| formula | symmetry | system | theory | remark | result |
|---|---|---|---|---|---|
| Au5CuSn6 | R-3 | - | optB88-vdW | doubtful: it includes the strain energy of another functional's geometry | formation enthalpy -0.15 eV/atom |
| TiInO<sub>3</sub> | R3c | - | LAK | - | DOS within ~0.4 eV of E<sub>F</sub> 0.418 states/eV per atom; near-E<sub>F</sub> spin polarization 78.14 %; largest on-site spin moment 0.659 μ_B |
| Mg<sub>3</sub>CoSi<sub>2</sub>O<sub>8</sub> | Pmc2<sub>1</sub> | - | SevenNet-0 (machine-learned potential) | - | Debye temperature from elastic wave velocities 594.6 K |
| ZnSiO3 | R3c | - | r²SCAN | - | CBM effective mass 0.34 m_0 |
| Y<sub>2</sub>Sc<sub>3</sub>N<sub>5</sub>(010) | Immm | d<sub>slab</sub> = 7.0 Å | PBE | - | theoretical lowest direct bandgap 0.231 eV |
| TaWSe<sub>4</sub> | P-6m2 | neutral Ta vacancy (VTa), 24-site supercell | PBE+D3(BJ) | - | DOS within ~0.4 eV of E<sub>F</sub> 0.284 states/eV per atom |
| Pt2Al3 | P-3m1 | - | r2SCAN+D3(BJ) | - | DOS within ~0.4 eV of E<sub>F</sub> 0.178 states/eV per atom |
| In2Ga3As5 | C2 | - | PET-MAD-S 1.6 (machine-learned potential) | - | Debye temperature from elastic wave velocities 284.0 K |